Within transition-state theory on r2SCAN+rVV10, the reaction Bi (second layer) + Si (top layer) → Bi (top layer) + Si (second layer) (direct exchange between the top two layers; the two bonded atoms swap places directly, with no adatom or vacancy to help) on 2×1-reconstructed clean Si(001) surface at +3.0% biaxial in-plane strain (periodic surface cell, 2.51 nm²) (remark: not checked against measurements; a bare dimer is flat rather than buckled in some state; its electronic state is in doubt; on this stretched face a flat dimer may be lower) is found to have a log10 of the rate constant in s⁻¹ from an intermediate at 400 °C of 7.8, a log10 of the rate constant in s⁻¹ from an intermediate at 600 °C of 9.0, a log10 of the rate constant in s⁻¹ from an intermediate at 800 °C of 9.7 and a log10 of the rate constant in s⁻¹ from an intermediate at 1000 °C of 10.2. The reaction O-H* + Ti(NMe2)4 → O-Ti(NMe2)3* + HNMe2 (first ligand exchange) on hydroxylated hexagonal La2O3(0001) at a coverage of 10.0 OH per nm² (periodic surface cell, 1.20 nm²) was studied in transition-state theory on rev-vdW-DF2//r2SCAN+rVV10 (remark: r2SCAN+rVV10 missed its lab check on barriers), where its log10 of the surface reaction rate constant in s⁻¹, starting from the adsorbed state, at 100 °C equals 10.9, its log10 of the surface reaction rate constant in s⁻¹, starting from the adsorbed state, at 200 °C equals 11.4, its log10 of the surface reaction rate constant in s⁻¹, starting from the adsorbed state, at 300 °C equals 11.7 and its log10 of the surface reaction rate constant in s⁻¹, starting from the adsorbed state, at 400 °C equals 12.0. The reaction O-Ti(OiPr)3* → O-Ti(OH)(OiPr)2* + MeCH=CH2 (alkene elimination; following O-H* + Ti(OiPr)4 → O-Ti(OiPr)3* + iPrOH; the grafted Ti is bonded to one O and one OH of the surface) on hydroxylated anatase TiO2(001), OH_t density = 4.7 nm⁻² (t = terminal) (periodic surface cell, 1.28 nm²) was studied in transition-state theory on HSE06-D3(BJ)//r2SCAN+rVV10 (remark: not checked against measurements; the forward barrier counts from a state in which a bond has already changed), where its log10 of the rate constant in s⁻¹ from an intermediate at 100 °C equals -11.8, its log10 of the rate constant in s⁻¹ from an intermediate at 200 °C equals -6.5, its log10 of the rate constant in s⁻¹ from an intermediate at 300 °C equals -3.0 and its log10 of the rate constant in s⁻¹ from an intermediate at 400 °C equals -0.6. Within transition-state theory on HSE06-D3(BJ)//r2SCAN+rVV10, the reaction N-AlMe(OiPr)* + N2H4 → N-Al(OiPr)(NHNH2)* + CH4 (co-reactant's ligand exchange; following N-H* + AlMe2(OiPr) → N-AlMe(OiPr)* + CH4; the grafted Al is bonded to one N and one NH2 of the surface) on NH2/H-terminated AlN(10-10), with one NH2 per surface Al and one H per surface N (periodic surface cell, 0.93 nm²) (remark: r2SCAN+rVV10 missed its lab check on barriers; a higher saddle may lie on the way; a lower path may exist) is found to have a log10 of the surface reaction rate constant in s⁻¹, starting from the adsorbed state, at 300 °C of -1.4 and a log10 of the surface reaction rate constant in s⁻¹, starting from the adsorbed state, at 400 °C of 0.7. Within transition-state theory on rev-vdW-DF2//r2SCAN+rVV10, the reaction CH3* → CH2* + H* (decomposition of an adsorbed fragment; the group's H moves to a surface Ge atom that is three or more bonds from its site) at the two atoms of one dimer (Ge-CH3 and Ge-H) on clean Ge(001)-(2×1) apart from the reaction site (periodic surface cell, 2.56 nm²) (remark: r2SCAN+rVV10 missed its lab check on barriers; a lower path may exist; may be too high, as neighbouring dimers tilt alike at a saddle) is found to have a log10 of k in 1/s for the activated step at a temperature of 300 °C of -9.7, a log10 of k in 1/s for the activated step at a temperature of 400 °C of -6.3 and a log10 of k in 1/s for the activated step at a temperature of 500 °C of -3.8. Within transition-state theory on rev-vdW-DF2//r2SCAN+rVV10, the reaction O-WCl5* + NH3 → O-WCl4(NH2)* + HCl (co-reactant's ligand exchange; following O-H* + WCl6 → O-WCl5* + HCl; the grafted W is bonded to one O of the surface) on α-cristobalite SiO2(101) with 4.9 single silanols per nm² (1.63 nm² cell) (remark: r2SCAN+rVV10 missed its lab check on barriers) is found to have a base-10 logarithm of the forward reaction rate constant (s⁻¹) from the adsorbed complex at 300 °C of 2.8 and a base-10 logarithm of the forward reaction rate constant (s⁻¹) from the adsorbed complex at 400 °C of 4.2. The reaction Si-H* + VOCl3 → Si-VOCl2* + HCl (ligand exchange on a hydrogen-ended surface) on Si(100)-(2×1), with one H on each dimer atom (1.18 nm² cell) was studied in transition-state theory on HSE06-D3(BJ)//r2SCAN+rVV10 (remark: not checked against measurements), where its log10 of the surface reaction rate constant in s⁻¹, starting from the adsorbed state, at 300 °C equals 2.2 and its log10 of the surface reaction rate constant in s⁻¹, starting from the adsorbed state, at 400 °C equals 3.8. Within transition-state theory on RPBE//r2SCAN+rVV10, the etch step (*N)SiF3 + HF(g) + H2O(g) → *NH + H2O(g) + SiF4(g) (HF breaking the last Si-N back bond, with H2O as the proton's relay; once the site has reacted with 2 HF; the site also has a dative bond to *NH2) on β-Si3N4(10-10) with NH2 and NH coverages of 4.5 and 4.5 nm⁻² (supercell cross-section 1.32 nm²) (remark: r2SCAN+rVV10 missed its lab check on barriers) is found to have a log10 k (k in s⁻¹, reaction from the adsorbed state, 25 °C) of -6.9, a log10 k (k in s⁻¹, reaction from the adsorbed state, 250 °C) of 1.4 and a log10 k (k in s⁻¹, reaction from the adsorbed state, 600 °C) of 5.7.